Mn-Fe-Pt-Ni compound MnFe2Pt2Ni5 in P4/mmm, no. 123, gold substitutional on nickel (next to 4 Fe, 4 Ni and 4 Pt), 20% Au doping by TM -> density of states within about 0.4 eV of the Fermi level 1.046 states/eV per atom, spin polarisation near the Fermi level -34.91 %, net spin moment of the cell 12.29 μB, largest spin moment on one atom 3.465 μB